- chromium diarsenide in Cmc2₁, No. 36: DFT (PBEsol) ΔE relative to C2/m 51.76 meV atom⁻¹
- InAl₅P₂As₄ in P3m1, No. 156: DD-PBE0 computed VBM–CBM gap 1.26 eV
- BaSrCrSnO₆ in F4̄3m, No. 216, ε_biax = -3% in the (001) plane: DFT (PBEsol) average volume per atom 12.0 Å³ per atom
- Pb₂ZnO₃ in P3̄m1, No. 164: DFT-LDA (remark: without LO-TO splitting) highest-frequency Γ mode without LO–TO splitting 426 cm⁻¹
- SbGa₃Se₄Te₂ in Cm, No. 8, +1.6% axial strain in the [100] direction: r2SCAN meta-GGA computed VBM–CBM gap 0.91 eV
- Rb₂GeBr₃Cl₂I in Cm, No. 8: DFT (PBEsol) average electron effective mass 0.28 mₑ
- Sn₃Ge₂Si₇ in P3m1, No. 156, ε_biax = +2% in the (112̄0) plane: DFT-LDA computed VBM–CBM gap 0.00 eV
- CuOI in Pna2₁, No. 33: DFT-LDA heat of formation -0.57 eV atom⁻¹
- MgGa₂GeO₆ in R3, No. 146: r2SCAN meta-GGA direction-averaged hole mass mh (harmonic mean) 1.731 mₑ, median energy of optical transitions 11.11 eV
- Ti₅Si in Cmmm, No. 65: MACE-MPA-0 (machine-learned potential) average volume per atom 16.1 Å³ per atom
- Ag₂Sn₃PbAs₆ in P1, No. 1: MACE-MPA-0 (machine-learned potential) average volume per atom 29.0 Å³ per atom
- Mg2Fe2Ge2N in C2/m, +1.5% biaxial strain in the (010) plane, other dimensions held: r2SCAN meta-GGA ⟨dNN⟩ 2.090 Å, minimum first-shell distance around N 1.725 Å, distance from nitrogen to the furthest atom in its first coordination sphere 1.725 Å
- GaAlS3 in Cmc21, -1.5% biaxial strain in the (010) plane: PET-OMAD-S+D3(BJ) (machine-learned potential) E(ε) − E(0) 4.974 meV atom⁻¹, mean biaxial stress (tension positive) -2.961 GPa
- Sc₆MoO₁₂ in R3̄, No. 148: DFT (PBEsol) bulk modulus K 175 GPa
- La4AuAg2Ga in R-3m: SevenNet-l3i5 (machine-learned potential) heat of formation -0.48 eV atom⁻¹
- In₂Al₂PAs₃ in Cmmm, No. 65, under 2 GPa pressure: DFT (PBEsol) near-Fermi-level density of states (DOS, window half-width ≈ 0.2 eV) 0.457 states/eV per atom
- PtAg₆ in I4/mmm, No. 139: r2SCAN meta-GGA (remark: doubtful: it includes the strain energy of another functional's geometry) heat of formation 0.00 eV atom⁻¹
- Sn₃Sb in I4̄2d, No. 122: DFT (PBEsol) average volume per atom 27.3 Å³ per atom
- AgCu in P2₁/m, No. 11, +1.5% axial strain along [001] at fixed cross-section: MACE-MPA-0 (machine-learned potential) E(ε) − E(0) 1.493 meV atom⁻¹, applied uniaxial stress (σ > 0 for tension) 2.049 GPa
- CaInAlSe₄ in I4̄, No. 82: HSE06 hybrid DFT computed VBM–CBM gap 3.28 eV
- NiIr₂Cu₂₁ in P2/m, No. 10: r²SCAN+rVV10 (remark: doubtful: it includes the strain energy of another functional's geometry) heat of formation 0.05 eV atom⁻¹
- ZnV₂O₄ in I4₁/amd, No. 141, under 4 GPa pressure: DFT (PBEsol) ΔV/V -1.941 %
- MoCu₃Se₄ in P4̄3m, No. 215: LAK (remark: doubtful: a missing or small moment may come from starting with too little spin, or none) near-Fermi-level density of states (DOS, window half-width ≈ 0.2 eV) 0.823 states/eV per atom
- MgTeMoO₆ in P2₁2₁2, No. 18, ε_biax = +3% in the (001) plane: r²SCAN+rVV10 distance from molybdenum to the furthest atom in its first coordination sphere 1.879 Å, strain perpendicular to the (001) plane -1.528 %
- Ru3Ge in P63/mmc: DFT (PBEsol) lowest zone-center optical phonon frequency (negative if imaginary) -114.4 cm⁻¹
- hafnium triselenide in P2₁/m, No. 11: DFT-LDA reflectance at 589 nm 34.56 %, n(589 nm) 2.621, optical constant k at λ = 589 nm 1.706, n(193 nm) 1.801, optical constant k at λ = 193 nm 2.149
- Mg₃HfCo₈ in P3m1, No. 156: HSE06 hybrid DFT computed VBM–CBM gap 0.00 eV
- C2N2Se in Cmce, at 4 GPa: HSE06+D3(BJ) (remark: without LO-TO splitting) highest-frequency Γ mode without LO–TO splitting 2343 cm⁻¹
- Hf₂ZrCo₃ in P4/mmm, No. 123: HSE06 hybrid DFT (remark: doubtful) magnetic moment per atom 0.48 μB per atom
- BaSr₂Mg₃O₆ in C2, No. 5, +4.5% shear deformation between [100] and [010]: HSE12s computed VBM–CBM gap 4.86 eV
- Mg₂MoInO₆ in R3, No. 146, ε_biax = +1% in the (0001) plane: MS1 magnetic moment per atom 0.10 μB per atom
- Sn4S3Te in C2/c: PET-OMat-S (machine-learned potential) average volume per atom 27.8 Å³ per atom